Calculated properties

Compound	System	Functional	Remark	Result
amorphous Al2O3 on amorphous InGaZnO4	O atom (bonded to 1 Zn at 1.94 Å and 3 In at 2.13 to 2.21 Å; 3.2 Å from the defect's centre; 3.0 Å into the amorphous InGaZnO4 from the interface) at an O vacancy with added N (charge -1; 0.1 Å into the amorphous InGaZnO4 from the interface) in a stack	PBEsol ΔSCF on HSE06 geometries	atoms' shifts narrowly missed their lab check; one small model of the interface; includes a wider rearrangement of the stack	O 1s chemical shift from the average binding energy in the bulk-like region of the amorphous InGaZnO4 in the absence of the defect -0.38 eV; initial-state component of the O 1s binding-energy shift, referenced to the average peak position inside the pristine a-InGaZnO4 -0.37 eV; final-state shift ΔE_FS(O 1s) vs. the mean line inside a-InGaZnO4 without the defect -0.01 eV
a-ZrSiO4	one Kr atom, at one cell's lowest site, centred 2.75 Å from the nearest atom of the undisturbed glass, closest contact Kr to O 2.93 Å	r2SCAN on r2SCAN+rVV10 geometries	not checked against measurements; a learned potential made the glass	incorporation energy E_inc (free-gas reference, negative means bound) 0.30 eV
bare Cu(111) slab	C atom (bonded to H, 2 C and Ru; one of 5 alike) of intact adsorbed RuCpEt(CO)2, coverage 1.14 per nm²	r2SCAN ΔSCF on r2SCAN+rVV10 geometries	not checked against measurements; a charge-transfer final state, so the main line may lie higher	core-level C 1s binding-energy shift (relative to C bonded to H, 2 C and Ru in gaseous RuCpEt(CO)2, after adding the adsorbate-free surface's work function) -0.63 eV; final-state (screening) part of the C 1s shift (relative to C bonded to H, 2 C and Ru in gaseous RuCpEt(CO)2, after adding the adsorbate-free surface's work function) -1.91 eV
interstitial hydrogen near the Al2O3/Si(001) heterointerface	0.1 Å into the Si from interface 1, the upper (001) face of Si against Al2O3, bonded to 1 O at charge +1, bonded to 1 Si at charge -1	TASK	one site in one model; shallow levels aren't counted	preferred charge state for a Fermi level at the Si valence-band edge 1 e; most stable charge state for a Fermi level at the Si conduction-band edge -1 e
m-hafnium oxide	substitutional tungsten impurity at the hafnium site adjacent to a substitutional strontium impurity at the hafnium site (WHf–SrHf), in its lowest form at each charge	hybrid DFT (HSE06)	the supercell may bias an open shell's anisotropy; not checked against measurements	CTL (0/-1) referenced to the valence band edge, cell volume changed hydrostatically by -1.5% 3.366 eV; CTL (0/-1) referenced to the valence band edge, cell volume changed hydrostatically by +1.5% 3.367 eV; ε(0/-1) − E_VBM at +2% biaxial (001) strain 3.323 eV; Fermi level above E_V at which the stable charge state changes between 0 and -1, at -1% strain under uniaxial stress along [100] 3.383 eV; Fermi level above E_V at which the stable charge state changes between 0 and -1, at +1% strain under uniaxial stress along [100] 3.321 eV
bare TiO2 anatase (101) surface	surface Ti atom (bonded to 5 O, and to O of the adsorbate; 0.7 Å below the adsorbate-free surface's top heavy atom) beside intact adsorbed SiMe3(OMe), coverage 0.86 per nm²	r2SCAN ΔSCF on r2SCAN+rVV10 geometries	its lab check passed, but had no case like this; less sure for a transition metal in a compound	Ti 2p3/2 core-level shift excluding final-state screening, relative to the same line of the substrate -0.12 eV
pristine amorphous Al2O3 surface	one impact of a neutral 35 eV Ar atom, incident along the normal, aimed at a point 0.1 Å from the highest Al atom, on a line that passes 0.10 Å from Al 0.5 Å below the top and 1.69 Å from O at the top, slab at 0 K	r2SCAN molecular dynamics	one trajectory, not a mean; a learned potential made the glass	maximum depth d_max of Ar below the topmost host atom (negative above it) -0.54 Å; smallest projectile–Al internuclear distance during the collision 1.40 Å; smallest projectile–O internuclear distance during the collision 2.00 Å; highest recoil energy among the slab's aluminum atoms 23.51 eV; highest recoil energy among the slab's oxygen atoms 8.81 eV
an Al vacancy near the interface of pseudomorphic Al0.5Ga0.5N on GaN(0001)	3.5 Å into the Al0.5Ga0.5N from interface 2, the N face, (000-1), of GaN against Al0.5Ga0.5N, at a site bonded to 4 N	hybrid DFT (HSE06)	one site in one model; the defect moves or rebonds away from this site; not converged with the cell's size; this method missed its lab check	+3/0 trap level above the GaN valence band edge 0.70 eV; conduction band minimum of GaN minus the (+3/0) charge transition level 2.51 eV; +3/0 trap level above the Al0.5Ga0.5N valence band edge 1.11 eV; conduction band minimum of Al0.5Ga0.5N minus the (+3/0) charge transition level 3.04 eV
polar Pca2₁ phase of HfO2 with 3.12 cat.% La and 3.12 cat.% V	stress-free, one quasi-random Hf30LaVO64 cell, lowest unconstrained path found for polarization reversal in 32 formula units	HSE06 on r2SCAN+rVV10 geometries	not checked against measurements	polarization reversal barrier 33.9 meV per formula unit
amorphous fluorinated silicon oxide (SiOF) with 7 at.% fluorine (simulation cell Si36F8O68)	reaction Si-O + H2S → Si-SH + H-O of one molecule with one Si-O bond, at one 1.59 Å bond picked as typical, with the attacked Si bonded to 1 F and 3 O, and the leaving O to 2 Si at an angle of 153° to the bond	rev-vdW-DF2 on r2SCAN+rVV10 geometries	not checked against measurements; the glass is a bond-switching model	relative energy ΔE of the reactant complex (free gas + empty glass = 0) -0.25 eV
amorphous GaZnO_x (Ga/Zn = 5/1)	O atom (bonded to 3 Ga and 1 Zn at 1.88 to 2.16 Å), defect-free, quenched sample 4	DFT (r2SCAN)	such values missed their lab check; a learned potential made the glass	electric quadrupole coupling constant C_Q of the O-17 nucleus 2.36 MHz; EFG tensor asymmetry 0.78
reaction Ru(CH2CHCHCH2)(PhEt)* → Ru(PhEt)* + CH2CHCHCH2* on Ru(0001) precovered with 1.3 PhEt per nm²	1.59 nm² cell, PhEt: ethylbenzene	harmonic transition-state theory on RPBE//rev-vdW-DF2	an adsorbate's ring lies on the surface, and has nearly left its metal; the barrier may be far too high, as the path may not begin at the reactant's lowest pose; DFT didn't follow the whole path; may be too fast, as any rise to the separated fragments isn't counted; the reactant is unbound in this method, so this means little	log10 of the rate constant of the forward reaction in s⁻¹ at 200 °C 2.1; log10 of the rate constant of the forward reaction in s⁻¹ at 300 °C 3.9; log10 of the rate constant of the forward reaction in s⁻¹ at 400 °C 5.1
otherwise clean GaN(10-10), with one Sc atom in the nearest like top site that isn't bonded to the site	reaction CH3* + H* → CH4(g) (recombinative desorption) at two bonded surface atoms (Ga-CH3 and N-H), 1.32 nm² cell	HSE06-D3(BJ)//r2SCAN+rVV10	r2SCAN+rVV10 missed its lab check on barriers	activation energy barrier (E_a) 2.49 eV; E_a,rev (from adsorbed products) 1.23 eV
Ni substituting for Cu at the coincidence interface of Al-terminated θ-CuAl2(001) with O-terminated α-quartz SiO2(0001)	one solute atom per 1.08 nm², matched at 3:5 surface cells, rotated by 15°, SiO2 strained by 3.5% and -0.4%	DFT (r2SCAN)	not checked against measurements; an idealized interface, with no sites tried inside the SiO2; the partner has distorted; the conductor would break within itself first; the fracture surfaces are metastable; the bare oxygen-rich face may have a lower form	free-surface segregation energy (substitutional, bulk CuAl2 reference, solute on the CuAl2 fracture face, negative = binding) -0.12 eV
Si–O bond cleavage in Si(OH)2F-OSiH3 (a cluster model of SiO2) by H3PO4 together with H3O⁺ in aqueous solution	3 further explicit waters, etchant at 1 mol/L, its parts already together, associative path	r2SCAN-D4/SMD//B3LYP-D4	this method missed its lab check; in ωB97M-V/SMD it lies below a neighboring minimum, so is no barrier from that side	ΔG(TS2, 2 H transfers) vs. separated reactants at 25 °C 55.7 kJ mol⁻¹; relative Gibbs energy of TS3 (Si-O scission, 25 °C, separated reactants = 0) 66.4 kJ mol⁻¹
Int-1 of uncatalysed aqueous hydrolysis of Si–O in the SiO2 model cluster Si(OH)2F–OSi(OH)3	2 further explicit waters, in pure water, associative path; at this point: adduct	B3LYP-D4/C-PCM	-	Si–O distance to the leaving group 1.644 Å